First-principles data

Formula	Symmetry	Case	Method	Result
Al7As2Sb5	R3m, #160	uniaxial strain ε = +1% along [11-20]	PET-OMAD-S (machine-learned potential)	energy relative to the unstrained cell 0.654 meV/atom; uniaxial stress, positive in tension 0.768 GPa
Al2SnSe (aluminum tin selenide)	I-42d, #122	(110) biaxial strain, ε = +3%	PET-MAD-S 1.6 (machine-learned potential)	energy relative to the unstrained cell 15.33 meV/atom; mean in-plane stress, positive in tension 2.962 GPa
NbRhGe (niobium rhodium germanide)	F-43m, #216	uniaxial strain ε = +0.5% along [110]	MACE-MPA-0 (machine-learned potential)	energy relative to the unstrained cell 0.250 meV/atom; uniaxial stress, positive in tension 0.886 GPa
Mg3BN3	P4/mmm	+3% biaxial strain in the (001) plane, other dimensions held	PET-OMat-S (machine-learned potential)	energy relative to the unstrained cell 15.37 meV/atom; mean in-plane stress, positive in tension 6.963 GPa
Li5HF4	R-3m, #166	+3% biaxial strain parallel to (0001), zero out-of-plane strain	GGA-PBEsol	energy relative to the unstrained cell 7.022 meV/atom; mean in-plane stress, positive in tension 4.364 GPa
AgCNS	R3m, #160	uniaxial strain ε = +1.5% along [1-100]	r²SCAN	energy relative to the unstrained cell 0.126 meV/atom; uniaxial stress, positive in tension 0.122 GPa
In5As4Sb	I-4m2, #119	+2.4% strain along [001], no Poisson relaxation	WC	energy relative to the unstrained cell 3.903 meV/atom; uniaxial stress, positive in tension 1.718 GPa
cristobalite-type PNO	I212121, #24	(010) biaxial strain, ε = +2%	r²SCAN	energy relative to the unstrained cell 5.246 meV/atom; mean in-plane stress, positive in tension 3.910 GPa